Task: estimate the r²SCAN result for Ti2MoSn (P4/mmm).
Answer: reflection dip wavelength λ_dip 460 nm and minimum reflectance of the dip 51 %

Task: estimate the r²SCAN result for the scandium hafnium nitride Sc4HfN4 (I4/m).
Answer: reflection dip wavelength λ_dip 440 nm and minimum reflectance of the dip 20 %

Q: What does r2SCAN+rVV10 give for niobium trisulfide (NbS3) (P21/m)?
A: The reflection dip wavelength λ_dip is 450 nm and the minimum reflectance of the dip is 27 %.

Task: estimate the r²SCAN result for intermetallic TcBe8Al3 (P3m1).
Answer: reflection dip wavelength λ_dip 400 nm and minimum reflectance of the dip 51 %

Task: estimate the r²SCAN result for intermetallic Co2Ga5 (P63/mmc).
Answer: reflection dip wavelength λ_dip 470 nm and minimum reflectance of the dip 45 %

Task: estimate the r²SCAN result for intermetallic Zn4Al3 (P-1).
Answer: reflection dip wavelength λ_dip 610 nm and minimum reflectance of the dip 70 %

Q: What does r²SCAN give for the scandium hafnium tin carbide ScHfSnC (P63mc)?
A: The reflection dip wavelength λ_dip is 740 nm and the minimum reflectance of the dip is 49 %.

Q: What does r²SCAN give for intermetallic GdURu2 (P4/mmm)?
A: The reflection dip wavelength λ_dip is 530 nm and the minimum reflectance of the dip is 52 %.

Task: estimate the r²SCAN result for CuFe2Se4 (Fd-3m).
Answer: reflection dip wavelength λ_dip 670 nm and minimum reflectance of the dip 37 %

Q: What does r²SCAN give for intermetallic CaGaSn2 (I4/mmm)?
A: The reflection dip wavelength λ_dip is 410 nm and the minimum reflectance of the dip is 70 %.

Task: estimate the r²SCAN result for LaAu4Ga2Al (R-3m).
Answer: reflection dip wavelength λ_dip 470 nm and minimum reflectance of the dip 58 %

Q: What does r²SCAN give for intermetallic LaPd2In3 (P6/mmm)?
A: The reflection dip wavelength λ_dip is 500 nm and the minimum reflectance of the dip is 39 %.

Q: What does r²SCAN give for intermetallic BaPtZn2 (Cmcm)?
A: The reflection dip wavelength λ_dip is 390 nm and the minimum reflectance of the dip is 42 %.

Q: What does r²SCAN give for intermetallic TaV5Mo2 (I4/mmm)?
A: The reflection dip wavelength λ_dip is 440 nm and the minimum reflectance of the dip is 53 %.

Q: What does r²SCAN give for AgZnAl2 (P2/m)?
A: The reflection dip wavelength λ_dip is 520 nm and the minimum reflectance of the dip is 72 %.

Task: estimate the r²SCAN result for BaMg2AgZn (I4mm).
Answer: reflection dip wavelength λ_dip 620 nm and minimum reflectance of the dip 63 %